Q: What does r²SCAN+D3(BJ) give for AlInGa6Te4Se4 in P1?
A: The conduction-band effective mass is 0.14 m_e.

Q: What does r²SCAN give for Co substituting for Zn in chalcopyrite ZnSiP2 in I-42d (1 in 8)?
A: The ΔE_sub is 0.80 eV.

Task: estimate the HSE06 result for a neutral Ca-on-Cr antisite in CaCr2B6 in Immm (27-atom cell).
Answer: near-Fermi-level density of states (DOS, window half-width ≈ 0.4 eV) 0.269 states/eV per atom

Task: estimate the HSE06 result for a neutral Se vacancy (next to 2 Hf and 1 Ta) in a sheet of HfZrTa2Se8 (36-atom cell, from the pure elements) (remark: doubtful: it includes the strain energy of another functional's geometry).
Answer: formation energy E_f 2.25 eV

Q: What does r²SCAN give for the (010) surface of Ga5NPAs3 in Cm (7.6 Å film)?
A: The VBM depth below vacuum is 5.40 eV.

Q: What does EAM (force field) give for Ag₄Al₃Cu in P2/m, #10?
A: The bulk modulus B0 is 110 GPa.

Q: What does r²SCAN give for a Bi atom occupying a Se lattice site in HgMgSe₄Zn₂ in I4̄2m, #121 (sublattice concentration 1/16) (remark: doubtful)?
A: The total spin magnetic moment of the cell is 0.333 μ_B and the largest single-site spin moment (m_max) is 0.086 μ_B.

Q: What does HISS give for S substituting for O (site 4 of 8) in TiV2NbO8 in Pm (1 in 16)?
A: The total spin magnetic moment of the cell is 4 μ_B and the largest single-site spin moment (m_max) is 1.385 μ_B.

Q: What does r²SCAN+D3(BJ) give for a Nb atom occupying a Zr lattice site in Se₄TiZr in P2/m, #10 (sublattice concentration 1/4)?
A: The ΔE_sub is 1.99 eV.

Q: What does r²SCAN give for a neutral Zr-on-Hf antisite in HfZr3N2 in P-3m1 (36-atom cell, from the pure elements)?
A: The formation energy E_f is 0.03 eV.

Experimentally, Eu (bcc, Im-3m) has an ordered moment of 5.9 μB (for Eu, helicoidal structure).
Q: What does HSE06 give for Eu in P63/mmc?
A: The near-Fermi-level density of states (DOS, window half-width ≈ 0.2 eV) is 1.170 states/eV per atom, the spin polarization near EF is 32.85 % and the largest single-site spin moment (m_max) is 7.553 μ_B.

Q: What does HSE06 give for a S atom occupying a F lattice site (site 1 of 2) in CdF₆Fr₂K in I4/m, #87 (sublattice concentration 1/18) (remark: doubtful: it includes the strain energy of another functional's geometry)?
A: The ΔE_sub is 3.65 eV.

Q: What does GAM give for C substituting for B (6-fold site) in FeB4 in Pnnm (1 in 32) (remark: doubtful: it includes the strain energy of another functional's geometry)?
A: The ΔE_sub is 2.45 eV.

Task: estimate the OFR2 result for Mn substituting for Nb in fergusonite LuNbO4 in C2/c (25% Mn).
Answer: total spin magnetic moment of the cell 2 μ_B and largest single-site spin moment (m_max) 1.594 μ_B

Q: What does PET-OMat-S (machine-learned potential) give for neutral Ga on the As site (next to 4 Al) in Al₃As₅Ga₃P in Pmm2, #25 (24-site supercell, all Δμ = 0 relative to the elemental phases)?
A: The formation energy E_f is 2.82 eV.

Q: What does r²SCAN+SOC give for neutral Ge on the Cu site (site 3 of 4) in Cu₉GeZn₂ in P4/mmm, #123 (supercell of 48 atoms)?
A: The near-Fermi-level density of states (DOS, window half-width ≈ 0.4 eV) is 0.269 states/eV per atom.